GGA-PBEsol run on VAsTe (Immm) finished: mean density of states in a window of roughly ±0.4 eV centred on E_F = 0.839 states/eV per atom, spin polarization around the Fermi energy = 32.54 %, largest local spin magnetic moment μ_spin = 0.672 μ_B
HSE run on Ta₅GaB₂ (Fmmm, no. 69), neutral gallium-on-tantalum antisite defect (14-fold site), 32-atom cell finished: mean density of states in a window of roughly ±0.4 eV centred on E_F = 0.275 states/eV per atom
MGGAC run on YFe₂Ga₂C (P4/mmm, no. 123), neutral gallium-on-iron antisite defect, 24-atom cell (remark: doubtful: a missing or small moment may come from starting with too little spin, or none) finished: mean density of states in a window of roughly ±0.4 eV centred on E_F = 0.448 states/eV per atom
HSE run on NaCl-type InAs, neutral gold interstitial, 32-atom cell finished: mean density of states in a window of roughly ±0.4 eV centred on E_F = 0.393 states/eV per atom